Simulation summary

We ran r²SCAN on an isolated sheet of TiSe2 (two monolayers stacked with a 180° twist, selenium above deeper-lying selenium) (remark: doubtful) and found that its work function φ is 5.41 eV.
When an isolated sheet of ScSbSe2Te (2L, θ = 180°, Te atop Se) is calculated with LDA+SOC (remark: doubtful), the work function φ is 4.25 eV.
We ran optB88-vdW on an isolated sheet of GeSc2Se2Te2 (two monolayers in the same orientation, selenium above germanium) (remark: doubtful) and found that its work function φ is 5.50 eV.
When an isolated sheet of ZnIn2S4 (2L, θ = 180°, S atop Zn) is calculated with PBE+D3(BJ) (remark: doubtful), the work function φ is 6.81 eV.
We ran LDA on a sheet of NbS2 (two layers, parallel, S over S) and found that its work function φ is 6.34 eV.
When an isolated sheet of PtClBr (two monolayers in the same orientation, bromine above chlorine) is calculated with LDA (remark: doubtful), the work function φ is 5.50 eV.
We ran LDA on an isolated sheet of PbTl2GeTe2 (2L, θ = 180°, Te atop Tl) and found that its work function φ is 5.22 eV.
We ran MS2 on a sheet of C (two layers, parallel, C over C) (remark: doubtful) and found that its work function φ is 4.05 eV.
When an isolated sheet of TaS2 (2L, θ = 180°, S atop Ta) is calculated with LDA, the work function φ is 6.27 eV.
We ran PBE+D3(BJ) on an isolated sheet of AuInSe2 (double layer, interlayer rotation 180°, Au–Au eclipsed across the interface) (remark: doubtful) and found that its work function φ is 4.48 eV.
When an isolated sheet of GeSb2S4 (two monolayers stacked with a 180° twist, sulfur above deeper-lying sulfur) is calculated with MS2 (remark: doubtful), the work function φ is 4.79 eV.
When an isolated sheet of CdSiSeTe2 (2L, θ = 180°, Te atop Si) is calculated with PBEsol (remark: doubtful), the work function φ is 4.47 eV.
We ran rev-vdW-DF2 on an isolated sheet of GeSb2Se4 (two stacked monolayers, same orientation, selenium above deeper-lying selenium) (remark: doubtful) and found that its work function φ is 4.70 eV.
When an isolated sheet of HfTe2 (two monolayers in the same orientation, tellurium above hafnium) is calculated with LDA, the work function φ is 4.99 eV.
When a sheet of ScSbSeTe2 (two layers, turned 180°, Te over Se) is calculated with HSE06 (remark: doubtful: the step to a band edge, which was taken from another method's bands, may not hold here), the work function φ is 6.09 eV.
When a sheet of GeBi2SeTe3 (two layers, turned 180°, Se over a deeper Te) is calculated with r2SCAN+rVV10 (remark: doubtful), the work function φ is 4.12 eV.
We ran SCAN on an isolated sheet of TaSe2 (untwisted bilayer, Se facing a hollow of the other layer) and found that its work function φ is 5.55 eV.
We ran LDA on an isolated sheet of Cr2Se2Te (remark: doubtful) and found that its work function φ is 5.30 eV.
When a sheet of HgGeSe2 (two layers, turned 180°, Se over Hg) is calculated with r²SCAN (remark: doubtful), the work function φ is 5.82 eV.
We ran LDA on an isolated sheet of TiSSe (two monolayers in the same orientation, selenium above sulfur) (remark: doubtful) and found that its work function φ is 5.71 eV.
We ran PBE+D3(BJ) on an isolated sheet of Pt2STe (2L, θ = 180°, S atop Pt) (remark: doubtful) and found that its work function φ is 4.55 eV.
We ran rSCAN on an isolated sheet of HfSTe (double layer, interlayer rotation 180°, Te–Te eclipsed across the interface) and found that its work function φ is 4.83 eV.
When an isolated sheet of VSSe (double layer, interlayer rotation 180°, Se–Se eclipsed across the interface) is calculated with LDA (remark: doubtful), the work function φ is 5.73 eV.
We ran LDA on an isolated sheet of VS2 (remark: doubtful) and found that its work function φ is 6.24 eV.